Simulation summary

CsBrF₂ in #58, at 8 gigapascals by PBEsol → mean electronic relative permittivity 3.137, long-wavelength refractive index (mean over directions) 1.771
Al₄AsSe₃ in #139 by HSE06 → calculated band gap 0.00 eV
MgZn3O4 in P-43m, at 4 GPa by PET-MAD-S 1.6+D3(BJ) (machine-learned potential) → mean lattice thermal conductivity at 300 K 36.63 W/(m K), mean lattice thermal conductivity at 300 K with a single isotope of each element 40.69 W/(m K)
AgZn₂BO₄ in #121 by PET-OMat-S (machine-learned potential) → lowest optical phonon at the zone centre (negative if imaginary) 78.96 cm⁻¹
Co₂Ag₃ in #166 by PET-OMat-S (machine-learned potential) → elastic constant C44 27.60 GPa, Poisson's ratio (Hill average) 0.357, longitudinal speed of sound in a polycrystal 4.086 km/s, transverse speed of sound in a polycrystal 1.929 km/s, elastic Debye temperature 261.1 K
Mg₄RhPd₂Au in #166 by HISS+SOC → calculated band gap 0.00 eV
Ti₂SiO₆ in #5 by r2SCAN → volume 16.2 Å³ per atom
Ga5AlP3As3 in P3m1 by r2SCAN → mean electron effective mass 0.13 electron masses
La₂LiZnSi₂ in #187 by PBEsol (remark: doubtful: two programs disagree under PBEsol) → resistivity times mean free path, ρλ (along c) 21.73 10⁻¹⁶ Ω m²
Si7C in Amm2 by SCAN+rVV10 → volume 17.3 Å³ per atom
ZrSe in Pnma, on the lattice of TiSe by HSE12 → calculated band gap 0.00 eV
CuGaCl₄ in #82 by MACE-MPA-0 (machine-learned potential) (remark: doubtful: it relaxed to a cell whose proportions differ from the given one's by over 8%) → lowest optical phonon at the zone centre (negative if imaginary) 43.85 cm⁻¹
GaAl₂N₂As in #119 by PET-OMat-S (machine-learned potential) → elastic constant C44 80.98 GPa, Poisson's ratio (Hill average) 0.304, Vickers hardness (empirical estimate) 8.118 GPa, longitudinal speed of sound in a polycrystal 6.628 km/s, transverse speed of sound in a polycrystal 3.519 km/s, elastic Debye temperature 480.7 K
InAl₂B₂As₅ in #160 by r2SCAN → lowest optical phonon at the zone centre (negative if imaginary) 40.76 cm⁻¹
MgGaAlSeS₂Te in #1, under biaxial strain of +0.8% in the (001) plane by r2SCAN → volume 25.7 Å³ per atom
Sr₄Ti₃O₁₀ in #139, under biaxial strain of +0.5% in the (001) plane by r2SCAN → volume 12.7 Å³ per atom
Al₂AsBi in #160 by HSE06 → calculated smallest direct gap 0.378 eV
W₂IrPt in #47 by PBEsol → Poisson's ratio (Hill average) 0.263, longitudinal speed of sound in a polycrystal 5.333 km/s, transverse speed of sound in a polycrystal 3.023 km/s, elastic Debye temperature 406.8 K
ZrTi₄NbN₆ in #156 by PBEsol → volume 9.9 Å³ per atom
Ba₂ScAlO₅ in #74 by LDA → calculated smallest direct gap 3.083 eV
ordered CaIn₁.₅Ga₀.₅Te₄ in #6, under biaxial strain of +1.2% in the (010) plane by HSE06 → calculated band gap 1.45 eV
ordered Hg₀.₂₅Mg₀.₂₅Zn₀.₅Se₀.₂₅Te₀.₇₅ in #6 by HSE06 → density 5.646 g/cm³, mean distance to the nearest neighbour 2.636 Å, lattice constant a 7.555 Å, lattice constant b 4.395 Å, lattice constant c 7.655 Å, β of the conventional cell 108.9 °
Hg₃SSeTe in #44 by r2SCAN → lattice constant a 4.425 Å, lattice constant b 4.425 Å, lattice constant c 18.52 Å, density 7.697 g/cm³, mean distance to the nearest neighbour 2.665 Å
ordered Hg₀.₂₅Cd₀.₇₅O in #47, uniaxial [010] strain of +3% by r²SCAN+D3(BJ)+SOC → volume 13.3 Å³ per atom